First-principles data

tetragonal ZrTa2N (P4/nmm) by PBEsol → volume 15.1 A^3/atom
orthorhombic Au7ZnIn2Sb2 (Fmmm), point defect Cu_Au (6-fold site), 1 out of 14 by PBEsol (remark: doubtful: it relaxed to a cell whose proportions differ from the given one's by over 8%) → energy of substitution 0.53 eV
tetragonal Sc3Ru4Si (P4/mmm), neutral point defect Ru_Si, 32-atom supercell by PBEsol → near-Fermi-level density of states (DOS, window half-width ≈ 0.4 eV) 0.793 states/eV per atom
tetragonal LaFeCoB2 (I-4m2), neutral point defect Co_B, 25-atom supercell by r²SCAN (remark: doubtful: the average over energy may be far from the value at the Fermi level itself, and can even change the other way) → near-Fermi-level density of states (DOS, window half-width ≈ 0.4 eV) 0.773 states/eV per atom
CaLa2Ni4Ga2 (C2/m) by r²SCAN → near-Fermi-level density of states (DOS, window half-width ≈ 0.2 eV) 0.612 states/eV per atom
(001)-oriented tetragonal Zr2N surface (I41/amd), 11.9-Å-thick slab by r²SCAN → near-Fermi-level density of states (DOS, window half-width ≈ 0.2 eV) 0.479 states/eV per atom
tetragonal Nb2Ru3In (P4/mmm), neutral point defect Ru_In, vs. pure elements, 24 atoms/cell by HSE06 (remark: doubtful: it includes the strain energy of another functional's geometry) → energy of formation 1.90 eV
tetragonal CoPd2Al3 (P4/mmm) by PBEsol → volume 13.2 A^3/atom
triclinic SnSi6CGe6 (P1), neutral point defect V_Si (site 3 of 6), 28-atom supercell by r²SCAN → near-Fermi-level density of states (DOS, window half-width ≈ 0.4 eV) 0.190 states/eV per atom
tetragonal In5N2P2Sb (I-4m2) by LDA (remark: doubtful) → near-Fermi-level density of states (DOS, window half-width ≈ 0.2 eV) 0.142 states/eV per atom
triclinic Cu2WO4 (P-1), point defect Be_Cu (site 1 of 5), 1 out of 8 by r²SCAN → energy of substitution -2.22 eV
tetragonal W2FeB2 (P4/mbm), point defect Ni_Fe, 1 out of 6 by MS-PBEl (remark: doubtful: it includes the strain energy of another functional's geometry) → energy of substitution 0.22 eV